Calculated properties

Ti3TaAl8 in Cm, #8 was studied in DFT-PBE (remark: doubtful: it includes the strain energy of another functional's geometry), where its energy of formation equals -0.39 eV/atom.
a (110)-oriented CsCl-type caesium hydride surface (d_slab = 5.4 Å) was studied in hybrid DFT (HSE06), where its theoretical smallest direct gap equals 3.464 eV. Experiment gives CsH (Fm-3m) a band gap of 4.4 eV (at zero pressure).
Within DFT-PBEsol, Cd4SeSTe2 in Pm, #6 is found to have an energy of mixing from Cd2STe and Cd2SeTe in the P3m1 structure of -0.165 meV/atom.
Within DFT-PBE, Ag2Co2AlGaO6 in Pmm2, #25 (remark: not the ground state) is found to have a volume of 11.7 Å³/atom.
Within PET-OMat-S (machine-learned potential), a (001)-oriented B20 rhodium monogermanide surface in P213, #198 (d_slab = 7.3 Å) is found to have a surface energy of 1.10 J/m2.
Within DFT (r2SCAN), a (11-20)-oriented TaCo2Cu surface in P3m1, #156 (d_slab = 5.3 Å) is found to have a density of states within about 0.2 eV of the Fermi level of 0.746 states/eV per atom, a spin polarisation near the Fermi level of -42.78 % and a largest spin moment on one atom of 1.954 μB.
Within DFT (r2SCAN), a sheet of Ta3MoSe5S3 (remark: doubtful: it includes the strain energy of another functional's geometry) is found to have an energy of formation of -0.96 eV/atom.
a (010)-oriented Cd2ZnS2Se surface in Imm2, #44 (d_slab = 12.1 Å) was studied in DFT-PBEsol, where its mean distance to the nearest neighbour equals 2.392 Å, its distance between the film's outermost nuclei equals 10.26 Å and its shortest distance between two atoms equals 2.291 Å.
Within PBE+U, Bi2FeAlO6 in R3, #146 is found to have a largest spin moment on one atom of 4.130 μB.
Within r²SCAN+D3(BJ), a sheet of TiSn2S6 in C2/m (2 layers) is found to have a mean distance to the nearest neighbour of 2.497 Å, a height between the outermost atoms of 8.881 Å and a mean spacing of the layers of 5.899 Å.
a (010)-oriented WGeSi surface in Fmm2, #42 (d_slab = 14.0 Å) was studied in DFT (r2SCAN) (remark: doubtful: it includes the strain energy of another functional's geometry), where its surface energy equals 2.12 J/m2.
Within MACE-MPA-0 (machine-learned potential), TaNb2C3 in I4/mmm, #139 is found to have an energy of formation of -0.58 eV/atom.
a (110)-oriented ZrTiN2 surface in P4/mmm, #123 (d_slab = 6.7 Å) was studied in DFT-PBEsol, where its surface energy equals 1.55 J/m2.
Within DFT-PBEsol, a (11-20)-oriented InAlO3 surface in R3m, #160 (d_slab = 11.4 Å) is found to have a surface energy of 1.40 J/m2.
Within DFT-PBEsol, a (100)-oriented FePtPd2Ni2 surface in C2, #5 (d_slab = 8.7 Å) is found to have a mean distance to the nearest neighbour of 2.525 Å, a distance between the film's outermost nuclei of 6.636 Å and a shortest distance between two atoms of 2.465 Å.
Li2CuAlAs2 in R3m, #160 was studied in PET-MAD-S 1.6 (machine-learned potential), where its volume equals 17.6 Å³/atom.
In substituting for Al (4-fold site) in Al2NP in R3m (1 in 14) was studied in PBE+D3(BJ), where its lattice constant a equals 3.461 Å, its lattice constant c equals 17.53 Å, its mean distance from the doped site to its nearest neighbour equals 2.198 Å and its change in volume per atom equals 1.975 %.
A neutral O vacancy (site 1 of 6) in ZnSiO3 in Cm (40-atom cell, from the pure elements) was studied in DFT-PBE (remark: doubtful: the cells may differ in a second way, such as a distortion that only some of them made, so their differences needn't come from the stated change), where its defect formation energy equals 5.08 eV.
Within PBE+D3(BJ), ZnCdIn4O8 in F-43m, #216 (remark: doubtful: it includes the strain energy of another functional's geometry) is found to have an energy of mixing from CdIn2O4 and ZnIn2O4 in the Fd-3m structure of 10.11 meV/atom.
a (11-20)-oriented alpha-lithium aluminium oxide surface (d_slab = 7.1 Å) was studied in DFT-PBE, where its theoretical band gap equals 3.28 eV.
Within DFT-PBE, a (001)-oriented C54-titanium disilicide surface (d_slab = 10.6 Å) (remark: doubtful: it includes the strain energy of another functional's geometry) is found to have a surface energy of 1.88 J/m2.
Within revPBE, a (11-20)-oriented PdNiAl3 surface in P3m1, #156 (d_slab = 8.1 Å) is found to have a work function of 4.54 eV.
Within DFT-PBEsol, a (11-20)-oriented TiSi3C4 surface in P3m1, #156 (d_slab = 7.8 Å) is found to have a surface energy of 2.46 J/m2.
A neutral lanthanum-site vacancy in La4InSnGe4 in P4/m, #83 (calculated in a cell of 30 atoms) was studied in r²SCAN+SOC, where its density of states within about 0.4 eV of the Fermi level equals 0.451 states/eV per atom.
Within PBE+D3(BJ), an isolated sheet of ScSbSTe2 in R3m, #160 (layer number N = 1) (remark: doubtful) is found to have an electron affinity of 3.32 eV.
Within DFT-PBEsol, KAgSb2S4 in C2 is found to have a volume of 26.0 Å³/atom.
A vanadium dopant on a tin site in Cd2Sn2GeO8 in P-1, #2 (substitution level 1/4) was studied in DFT-PBEsol (remark: doubtful: it relaxed to a cell whose proportions differ from the given one's by over 8%), where its net spin moment of the cell equals 0.927 μB and its largest spin moment on one atom equals 0.885 μB.
Within DFT-PBE, an isolated sheet of PdTaNbS6 is found to have a mean distance to the nearest neighbour of 2.417 Å, a height between the outermost atoms of 3.664 Å, a lattice constant a of 3.283 Å, a lattice constant b of 18.29 Å, a mean distance from Nb to its 7 nearest neighbours of 2.516 Å and a mean distance from Ta to its 7 nearest neighbours of 2.514 Å.
Fe3NiB2 in Fmm2, #42 was studied in DFT (LDA), where its net moment equals 0.69 μB/atom.
Within DFT-PBE, WTa in Ama2, #40 is found to have a density of states within about 0.4 eV of the Fermi level of 0.881 states/eV per atom.
Sn3Si in P-4m2 was studied in DFT-PBE, where its density equals 4.961 g/cm³, its mean distance to the nearest neighbour equals 2.716 Å, its mean distance from Si to its 4 nearest neighbours equals 2.677 Å and its mean distance from Sn to its 4 nearest neighbours equals 2.782 Å.
PtPdSi2 in P21/m was studied in DFT-PBE, where its energy of formation equals -0.62 eV/atom.